Calculated properties

Hg3STe2 (Imm2); rev-vdW-DF2; Voigt–Reuss–Hill shear modulus: 11.66 GPa; Young's modulus (Voigt–Reuss–Hill average): 31.90 GPa; Poisson's ratio (Hill): 0.368; isotropic aggregate V_P: 2.750 km s⁻¹; polycrystalline transverse sound velocity: 1.256 km s⁻¹; Debye temperature (elastic): 131.0 K
Cs2SrSn2SeS3 (Cm); PBEsol; Voigt–Reuss–Hill shear modulus: 8.77 GPa; Young's modulus (Voigt–Reuss–Hill average): 23.33 GPa; largest normal-mode wavenumber at the simulation cell's Brillouin-zone center: 285.2 1/cm; enthalpy of mixing ΔH_mix from the C2/m end members Cs2SrSn2Se4 and Cs2SrSn2S4: 0.867 meV/atom; Poisson's ratio (Hill): 0.331; isotropic aggregate V_P: 2.791 km s⁻¹
La2GdPb9 (P-3m1); SevenNet-l3i5 (machine-learned potential); Voigt–Reuss–Hill shear modulus: 8.89 GPa; Young's modulus (Voigt–Reuss–Hill average): 25.06 GPa; largest normal-mode wavenumber at the simulation cell's Brillouin-zone center: 100.4 1/cm; enthalpy of mixing ΔH_mix from the Pm-3m end members GdPb3 and LaPb3: -0.514 meV/atom; Poisson's ratio (Hill): 0.410; isotropic aggregate V_P: 2.356 km s⁻¹
TlAlPAs (R3m); PET-OMAD-S (machine-learned potential); Voigt–Reuss–Hill shear modulus: 29.42 GPa; Young's modulus (Voigt–Reuss–Hill average): 75.97 GPa; C11: 107.2 GPa; C12: 41.34 GPa; C13: 32.77 GPa; C33: 117.3 GPa
Hg3Se2Te (Pmm2); PET-OMat-S (machine-learned potential); Voigt–Reuss–Hill shear modulus: 13.69 GPa; Young's modulus (Voigt–Reuss–Hill average): 36.64 GPa; Poisson's ratio (Hill): 0.339; isotropic aggregate V_P: 2.737 km s⁻¹; polycrystalline transverse sound velocity: 1.352 km s⁻¹; Debye temperature (elastic): 141.2 K
In2BPSb2 (I-4m2); PET-OMAD-S (machine-learned potential); Voigt–Reuss–Hill shear modulus: 26.94 GPa; Young's modulus (Voigt–Reuss–Hill average): 70.62 GPa; C11: 95.00 GPa; C12: 36.98 GPa; C13: 49.87 GPa; C33: 98.98 GPa
Si5C3Sn2 (Imm2); SevenNet-l3i5 (machine-learned potential); Voigt–Reuss–Hill shear modulus: 30.19 GPa; Young's modulus (Voigt–Reuss–Hill average): 77.24 GPa; largest normal-mode wavenumber at the simulation cell's Brillouin-zone center: 854.0 1/cm; Poisson's ratio (Hill): 0.279; isotropic aggregate V_P: 4.774 km s⁻¹; polycrystalline transverse sound velocity: 2.642 km s⁻¹
zinc-blende MgSe (F-43m), P = 1 GPa; r²SCAN; Voigt–Reuss–Hill shear modulus: 17.77 GPa; Young's modulus (Voigt–Reuss–Hill average): 48.07 GPa; C11: 67.06 GPa; C12: 48.01 GPa; C44: 26.94 GPa